First-principles data

Compound; Space group; Functional; Mixing energy relative to Rb2PdSe2 and Cs2PdSe2 in the Immm structure [meV per atom]
CsPdRbSe2; C2/m, no. 12; r2SCAN+SOC; 6.716